Computed values

O vacancy close to the interface between SiO₂ and the underlying Si₃N₄, within a-SiO₂, 2.6 Å beyond interface 2, first shell of 2 Si by TASK (remark: one site in one model; one charge is only metastable; the same calculation in HSE06 missed its lab check) → thermodynamic transition level ε(+1/0) relative to the valence band maximum of amorphous Si₃N₄ -0.27 eV